Computed values

According to rev-vdW-DF2, a free-standing 2D crystal of rhombohedral Bi1 Sb1 Se4 Sn1 (No. 160) (2-layer) has a mean distance to the nearest neighbour of 2.906 Å, a height between the outermost atoms of 23.56 Å and a mean spacing of the layers of 13.07 Å.
According to PBE, cubic Ga1 S8 W4 (No. 216) has a lattice constant a of 9.798 Å, a density of 7.497 g/cm³, a mean distance to the nearest neighbour of 2.347 Å and a shortest distance between two atoms of 2.316 Å.
At the LAK level, a neutral indium-site vacancy in a sheet of In1 Sb1 Se3 (supercell size: 35 atoms, reference: pure elements) (remark: doubtful: it includes the strain energy of another functional's geometry) shows a defect formation energy of 3.8 eV.
According to HSE06, a neutral sulfur-site vacancy in a sheet of S2 W1 (36-atom host supercell) has an ionization potential of 6.1 eV.
According to PBEsol, the (010) surface of ZrTiSi2 (Pmc21) (15.4 Å film) has a density of states within about 0.2 eV of the Fermi level of 0.630 states/eV per atom.
At the PBEsol level, the (112̄0) face of hexagonal Au1 Sc1 Si1 (No. 187) (d_slab = 8.4 Å) shows a density of states within about 0.2 eV of the Fermi level of 0.572 states/eV per atom.
At the PET-OMat-S (machine-learned potential) level, the (110) surface of PbGe (F-43m) (9.1 Å film) shows a surface energy of 0.5 J/m².
At the HSEsol level, monoclinic S1 Sb1 Sc1 Te2 (No. 8) (remark: doubtful: the step to a band edge, which was taken from another method's bands, may not hold here) shows a calculated smallest direct gap of 0.689 eV.